(101) surface of α-cristobalite SiO$_2$ with 4.9 Q³ silanols per nm², reaction O-SiH(NMe2)(OH)* + H2O → O-SiH(OH)2* + HNMe2 (co-reactant's ligand exchange; following O-H* + SiH(NMe2)3 → O-SiH(NMe2)2* + HNMe2 and then O-SiH(NMe2)2* + H2O → O-SiH(NMe2)(OH)* + HNMe2; the grafted Si is bonded to one O of the surface), lateral cell size 1.63 nm² by HSE06-D3(BJ)//r2SCAN+rVV10 (remark: r2SCAN+rVV10 missed its lab check on barriers; a higher saddle may lie on the way) => transition-state energy above the adsorbed reactants 0.91 eV, barrier height measured from the separated reactants 0.04 eV
Si$_{0.5}$Ge$_{0.5}$(100)-(2×1):H (one H per dimer atom), etch step (*Si)2(*SiH)Ge(OH) + H2O(g) + H2O(g) → (*Si)2Ge(OH)2 + *SiH2 + H2O(g) (H2O breaking the Ge-Si dimer bond, with a second H2O as the proton's relay), cleavage of the 2.46 Å bond of the Ge initially coordinated by O at 1.81 Å and Si at 2.40, 2.41 and 2.46 Å, cell area 1.22 nm² by RPBE//r2SCAN+rVV10 (remark: r2SCAN+rVV10 missed its lab check on barriers; a lower path may exist; one random arrangement of the alloy; the saddle may be that of another motion) => intrinsic activation barrier (referenced to the adsorbed reactants) 1.53 eV, energy of the transition state with respect to the infinitely separated reactants 1.45 eV, activation energy of the reverse reaction starting from the adsorbed products 1.17 eV
Si(100)-(2×1), with one H on each dimer atom, etch step Br2(g) → Br (on a further Si and a further Si) + Br (on a further Si), with the surface's Si-Si parted (the first reaction of Br2 near the Si-Si back bond of (*Si)2SiBr2; once the site has reacted with 1 HBr), 1.18 nm² cell by rev-vdW-DF2//r2SCAN+rVV10 (remark: r2SCAN+rVV10 missed its lab check on barriers; a lower path may exist; another bond may react more easily) => intrinsic activation barrier (referenced to the adsorbed reactants) 0.36 eV, energy of the transition state with respect to the infinitely separated reactants -0.09 eV, E$_a$ (reverse) 0.53 eV, overall activation energy (maximum energy increase from any state to any subsequent state) 0.36 eV
β-Si3N4(0001) with 6.0 Si-H and 6.0 NH per nm², etch step (*N)2(*NH)SiH + HF(g) + NH3(g) → (*N)2SiHF···*NH2 + NH3(g) (HF adding across the Si-N back bond (to *NH), with NH3 as the proton's relay), 1.50 nm² cell by HSE06-D3(BJ)//r2SCAN+rVV10 with a ωB97M-V cluster correction (remark: r2SCAN+rVV10 missed its lab check on barriers) => intrinsic activation barrier (referenced to the adsorbed reactants) 1.15 eV, energy of the transition state with respect to the infinitely separated reactants 0.11 eV, activation energy of the reverse reaction starting from the adsorbed products 0.27 eV, effective activation energy E$_a$,eff (largest rise from any state to any subsequent state, desorption included) 1.15 eV
(2×1) Ge(100) with one bromine atom chemisorbed on each atom of the surface dimers, etch step (*Ge)GeBr3 + HCl(g) → *GeH + GeBr3Cl(g) (HCl breaking the last Ge-Ge back bond; once the site has reacted with 2 Br2), 1.28 nm² slab model by rev-vdW-DF2//r2SCAN+rVV10 (remark: r2SCAN+rVV10 missed its lab check on barriers; a barrierless path may exist; a higher saddle may lie on the way; includes the strain of a crowded layer; other bonds change too; the saddle covers only a later part of the step) => forward barrier from the starting geometry of the path 0.94 eV, energy of the transition state with respect to the infinitely separated reactants -0.18 eV
HfF4(100), ligand transfer F* + CCl4 → Cl* + CFCl3, which hands Cl to a top Hf atom (originally bonded to 6 F), 1.52 nm² cell by rev-vdW-DF2//r2SCAN+rVV10 (remark: r2SCAN+rVV10 missed its lab check on barriers) => ΔE‡ relative to the adsorbed state 0.44 eV, E$_{TS}$ − E$_{separated}$ reactants 0.14 eV, barrier for the reverse step, starting from an intermediate 0.21 eV
fluorinated ($\bar{1}$11) surface of monoclinic HfO$_2$ with 18.3 F atoms per nm², etch step *HfF4 + HF(g) → *HfF4-F + H (on 1 O) (HF splitting its H-F bond), site with one Hf atom initially bonded to three O (1.96, 1.98, 2.22 Å) and four F (2.01, 2.05, 2.14, 2.34 Å), 1.31 nm² surface cell by r2SCAN+rVV10 (remark: not checked against measurements; the surface is metastable, as it has a lower form) => ΔE‡ relative to the adsorbed state 1.26 eV, E$_{TS}$ − E$_{separated}$ reactants 0.44 eV, reverse barrier (from the adsorbed state) 0.45 eV
hydroxylated anatase TiO$_2$(001) with 4.7 terminal OH/nm², reaction O-H* + Ti(C5Me5)(OMe)3 → O-Ti(C5Me5)(OMe)2* + MeOH (first ligand exchange), lateral cell area of 1.28 nm² by HSE06-D3(BJ)//r2SCAN+rVV10 (remark: r2SCAN+rVV10 missed its lab check on barriers; a lower path may exist) => transition-state energy relative to the adsorbed state 0.54 eV, E$_{TS}$ − E(separated reactants) -1.00 eV, reverse reaction barrier relative to the adsorbed product state 0.14 eV, E$_a$,overall incl. desorption (largest energy increase from any state to a later one) 0.83 eV